Calculated properties

Calculations on MgAg2SnTe4 (I-4) (+2.4% uniaxial strain along [100], other dimensions held) with MACE-MPA-0 (machine-learned potential) yield a strain energy of 2.503 meV/atom and an axial stress under uniaxial loading (tensile positive) of 0.954 GPa.
Calculations on BaCaAg2Sn2 (Imm2) (-2.25% biaxial strain in the (100) plane, other dimensions held) with MACE-MPA-0 (machine-learned potential) yield a strain energy of 7.056 meV/atom and a direction-averaged in-plane stress σ_ip (positive for tension) of -1.834 GPa.
With r2SCAN, we obtain for Sn3Si5GeC3 (Cm) (-3% biaxial strain in the (001) plane) a strain energy of 27.62 meV/atom and a direction-averaged in-plane stress σ_ip (positive for tension) of -8.486 GPa.
With PET-MAD-S 1.6 (machine-learned potential), we obtain for Sc3HfZr2Ni6 (C2/m) (+2% biaxial strain in the (001) plane) a strain energy of 5.746 meV/atom and a direction-averaged in-plane stress σ_ip (positive for tension) of 2.065 GPa.